Calculated properties

According to r2SCAN molecular dynamics, one impact of a neutral 8 eV He atom on W(100) without adsorbates (incident along the normal, on a line that passes 0.93 Å from W at the top and 1.44 Å from W 1.5 Å below the top, slab at 0 K) (remark: one trajectory, not a mean) has a maximum penetration depth of He below the topmost surface atom (negative if above it) of -0.62 Å, a projectile–W distance of closest approach of 1.35 Å and a peak recoil kinetic energy of any single W atom in the slab of 0.24 eV.